Simulation summary

We ran PBEsol ΔSCF on r2SCAN+rVV10 geometries on a surface Si atom (bonded to Cl and 2 Si, and to O of the adsorbate; 1.9 Å below the adsorbate-free surface's top heavy atom) beside reacted butanal (inserted into a surface Si-Si bond) on (2×1)-reconstructed Si(100) surface with each dimer atom capped by one Cl (coverage 0.85 per nm²) (remark: other products may be lower) and found that its binding energy Eb of the silicon 2p3/2 level with respect to the vacuum level of the surface without adsorbates (calibrated to one measured line) is 106.30 eV and its Si 2p3/2 core-level shift with respect to the substrate line is 1.29 eV.
We ran PBEsol ΔSCF on r2SCAN+rVV10 geometries on a surface Si atom (bonded to 4 Ni and Si, and to S of the adsorbate; level with the adsorbate-free surface's top heavy atom; one of 2 alike) beside adsorbed atomic S on bare, unpassivated NiSi(010) (space group No. 62, Pnma setting, b shortest) (coverage 0.89 per nm²) (remark: its lab check passed, but had no case like this; the thin slab distorts; the surface is metastable, as it has a lower form; a bond of the surface opens) and found that its binding energy Eb of the silicon 2p3/2 level with respect to the Fermi energy after calibration to one experimental line is 99.74 eV and its Si 2p3/2 core-level shift with respect to the substrate line is -0.03 eV.
When a surface Si atom (bonded to 2 O and C, and to C of the adsorbate; 1.8 Å below the adsorbate-free surface's top heavy atom) beside reacted AlMe3 (split into C2H6Al (on O) and CH3 (on Si)) on amorphous SiO2 surface at a coverage of 4.1 Si-CH3 groups per nm² (coverage 0.69 per nm²) is calculated with r2SCAN ΔSCF on r2SCAN+rVV10 geometries (remark: its lab check passed, but had no case like this; one small patch, and a learned potential made the glass; other products may be lower), the binding energy Eb of the silicon 2p3/2 level with respect to the vacuum level of the surface without adsorbates (calibrated to one measured line) is 106.81 eV, the Si 2p3/2 core-level shift with respect to the substrate line is -1.28 eV, the Si 2p3/2 CLS in the initial-state approximation, relative to the substrate peak is -1.01 eV and the Si 2p3/2 final-state shift vs. the substrate line is -0.27 eV.
When a surface Si atom (bonded to 3 Co and 3 Si, and to S of the adsorbate; level with the adsorbate-free surface's top heavy atom) beside reacted SF4 (split into FS (on Co and Si) and 3 × F (on Si)) on (111)-oriented CoSi2 with a bare surface ending in the atomic planes Si, Co, Si (coverage 0.91 per nm²) is calculated with PBEsol ΔSCF on r2SCAN+rVV10 geometries (remark: its lab check passed, but had no case like this; other products may be lower), the binding energy Eb of the silicon 2p3/2 level with respect to the Fermi energy after calibration to one experimental line is 99.54 eV and the Si 2p3/2 core-level shift with respect to the substrate line is -0.03 eV.